Calculated properties

r2SCAN meta-GGA run on Mn2PtNi5 [Pmmm], ε_[100] = +2%, uniaxial finished: density of states within about 0.2 eV of the Fermi energy = 0.512 states/eV per atom, spin polarization around the Fermi energy = -18.47 %, maximum atom-resolved spin moment = 3.657 μ_B
DFT-LDA run on GeZnSSe [P-6m2], at the lattice parameters of SnZnSSe finished: computed band gap = 0.00 eV
PET-OMAD-S (machine-learned potential) run on L12 Pt3Zn [Pm-3m] finished: compression modulus = 214 GPa
EAM (force field) run on AlW2Mo3 [Pm], (100) in-plane biaxial strain of +1% finished: elastic strain energy = 3.887 meV per atom, ⟨σ_∥⟩ (tension positive) = 3.846 GPa
DFT (PBEsol) run on GeSi7C8 [P3m1] finished: electron effective mass m* = 0.34 m_e
SevenNet-l3i5 (machine-learned potential) run on SnS2O6 [Pa-3] finished: polycrystalline longitudinal elastic wave velocity v_l = 4.712 km/s, transverse elastic wave velocity in the polycrystal = 2.644 km/s, θ_D from the mean sound velocity = 351.8 K
DFT (PBE) run on NbReS2Se2 [P3m1] (remark: doubtful: it includes the strain energy of another functional's geometry) finished: enthalpy of formation = -0.59 eV per atom
MACE-MPA-0 (machine-learned potential) run on MnNi2P [Fm-3m] finished: enthalpy of formation = -0.17 eV per atom
SevenNet-l3i5 (machine-learned potential) run on dihafnium sulfide (Hf2S) [P63/mmc], (0001) in-plane biaxial strain of -1.6% finished: elastic strain energy = 5.658 meV per atom, ⟨σ_∥⟩ (tension positive) = -2.866 GPa
DFT (PBE) run on Zn2InAl3O8 [Cm], -4.5% biaxial strain in the (100) plane finished: electron effective mass m* = 0.31 m_e
AM05 run on ThPt [Cmcm] finished: density of states within about 0.2 eV of the Fermi energy = 0.688 states/eV per atom, Fermi velocity averaged over the Fermi surface = 5.119 10⁵ m/s
MACE-MPA-0 (machine-learned potential) run on CaMn2Se4 [Fd-3m] finished: Voigt–Reuss–Hill shear modulus = 6.21 GPa, E_Hill = 18.01 GPa, elastic constant C11 = 60.75 GPa, elastic constant C12 = 59.10 GPa, elastic constant C44 = 16.95 GPa
MACE-MPA-0 (machine-learned potential) run on L11 CuPt [R-3m] finished: cell volume per atom = 14.0 A^3/atom
DFT (PBE) run on Cd4SSeTe2 [P3m1], biaxially strained by +1.5% in the (0001) plane, cell otherwise fixed finished: elastic strain energy = 3.600 meV per atom, ⟨σ_∥⟩ (tension positive) = 1.306 GPa
DFT (PBE) run on TiMoC2 [R-3m] (remark: doubtful: it includes the strain energy of another functional's geometry) finished: enthalpy of formation = -0.49 eV per atom
PET-OMAD-S (machine-learned potential) run on Pb2HfSnO6 [Pmm2], ε_[100] = +1.6%, uniaxial finished: elastic strain energy = 2.204 meV per atom, axial stress under uniaxial loading (tensile positive) = 3.173 GPa
DFT (PBEsol) run on IrPt2PdSi4 [Pm], -1% uniaxial strain along [010] finished: cell volume per atom = 14.5 A^3/atom
r2SCAN meta-GGA run on Ta3Zn [Pmm2] finished: density of states within about 0.2 eV of the Fermi energy = 0.823 states/eV per atom, Fermi velocity averaged over the Fermi surface = 3.166 10⁵ m/s
DFT (PBE) run on TaZrCN [P3m1], ε_[1-100] = +1.2%, uniaxial finished: density of states within about 0.2 eV of the Fermi energy = 0.738 states/eV per atom, Fermi velocity averaged over the Fermi surface = 2.905 10⁵ m/s, elastic strain energy = 2.082 meV per atom, axial stress under uniaxial loading (tensile positive) = 4.745 GPa
DFT (PBE) run on AuAgGa2 [Fm-3m], at 6 GPa finished: density of states within about 0.2 eV of the Fermi energy = 0.375 states/eV per atom, Fermi velocity averaged over the Fermi surface = 11.26 10⁵ m/s
DFT (PBE) run on GeSi4C5 [R3m], (0001) in-plane biaxial strain of +3% finished: electron effective mass m* = 0.33 m_e
MACE-MPA-0 (machine-learned potential) run on CoCu [P-6m2] finished: compression modulus = 162 GPa
DFT (PBE) run on MnCoNi2 [Pmmm], -4.5% uniaxial strain along [001] finished: longest Co bond length in the first coordination shell = 2.506 angstrom, average strain perpendicular to the loading direction = 1.052 %
DFT (PBE) run on cubic LaAlO3 [Pm-3m], -2% uniaxial strain along [110] finished: electron effective mass m* = 0.56 m_e
PET-OMAD-S (machine-learned potential) run on cupric oxide (CuO) [P42/mmc], (001) in-plane biaxial strain of +0.75% finished: frequency of the lowest Γ-point optical mode (negative values denote imaginary frequencies) = 162.9 1/cm
DFT (PBEsol) run on IrCo2 [P-3m1], (0001) in-plane biaxial strain of +1.6% finished: density of states within about 0.2 eV of the Fermi energy = 1.004 states/eV per atom, spin polarization around the Fermi energy = -21.07 %, maximum atom-resolved spin moment = 1.667 μ_B, elastic strain energy = 10.43 meV per atom, ⟨σ_∥⟩ (tension positive) = 8.560 GPa
DFT (PBEsol) run on Be2NiAgAl2 [Pm], at 12 GPa finished: density of states within about 0.4 eV of the Fermi energy = 0.290 states/eV per atom
r2SCAN+rVV10 run on Hg4SSeTe2 [P4/mmm] (remark: doubtful: it includes the strain energy of another functional's geometry) finished: enthalpy of formation = -0.04 eV per atom
r2SCAN+rVV10 run on Sn3GeSe4 [Pm], +1% biaxial strain in the (001) plane, other dimensions held finished: electron effective mass m* = 0.30 m_e
DFT (PBEsol) run on Hf2ZrNbO8 [Amm2], (010) in-plane biaxial strain of -0.5% finished: longest Nb bond length in the first coordination shell = 2.315 angstrom, strain component in the direction normal to (010) = 0.411 %
HSE06@PBE run on indium(I) chloride (InCl), atomically thin sheet, at the lattice parameters of InBr finished: IP = 6.06 eV
MACE-MPA-0 (machine-learned potential) run on CsAuSe [Cmcm], (001) in-plane biaxial strain of +0.75% (remark: without LO-TO splitting) finished: top zone-centre optical mode = 223 1/cm